Simulation summary

* monoclinic RuNiSi2 [P2_1], (001) face, 13.7 Å film: PBEsol E_vac − EF 4.43 eV
* SnSi7C8 [F-43m]: LDA G_VRH 168.8 GPa, aggregate Young's modulus Y (VRH) 401.6 GPa, second-order elastic constant C11 370.2 GPa, second-order elastic constant C12 138.2 GPa, second-order elastic constant C44 217.1 GPa, frequency of the highest optical mode at Γ in the computed cell 849.1 1/cm
* TiNbGe4 [F222], (110) surface, 6.5 Å film: PBEsol E_vac − EF 4.44 eV
* rhombohedral ZnCdSe2 [R3m], (11-20) face, 8.3 Å film: PBEsol average nearest-neighbor distance 2.454 Å, z_max − z_min of the slab's atomic positions 6.943 Å, shortest nearest-neighbor distance 2.386 Å
* Cd2SbPO6, two-dimensional structure: LDA (remark: doubtful) ionization potential 6.61 eV
* LiMg2Ag [Fm-3m], (110) surface, 9.4 Å film: PBE average nearest-neighbor distance 2.841 Å, z_max − z_min of the slab's atomic positions 7.420 Å, shortest nearest-neighbor distance 2.782 Å
* orthorhombic AlGaH6 [Imma]: PET-OMat-S (machine-learned potential) G_VRH 28.62 GPa, aggregate Young's modulus Y (VRH) 64.69 GPa, frequency of the highest optical mode at Γ in the computed cell 1823 1/cm, ΔH_mix relative to AlH3 (Fd-3m) and GaH3 (Fd-3m) 14.68 meV atom⁻¹
* D019 YAl3 [P63/mmc], (0001) surface, 6.8 Å film: PBEsol γ_surf 1.30 J/m^2
* tetragonal W3MoO12 [P4], N on the O site (N_O) (site 6 of 6), 8.33% N: PBEsol calculated E_gap (HOMO-LUMO) 0.000 eV
* trigonal InGa2SbAs2 [P3m1], neutral Ga-on-As antisite defect (Ga_As) (next to 3 Ga and 1 In), 24-atom cell, from the pure elements: PBE+D3 ΔEf 1.38 eV
* rhombohedral MgAl2S2Se2 [R-3m], Au on the Mg site (Au_Mg), under -2.4% of biaxial strain in the (0001) plane (on the ordered crystal's own axes), 1 in 4: r2SCAN+rVV10 (remark: doubtful: the moment doesn't fit the electron count, so bands are partly filled on this k-mesh) calculated largest eigenvalue gap in the neighborhood of the Fermi level 0.830 eV, calculated E_gap (HOMO-LUMO) 0.000 eV
* bcc W, (110) face, 9.0 Å film: EAM (force field) γ_surf 2.31 J/m^2 [experiment: W (Im-3m): mean surface energy 2.9 J/m²]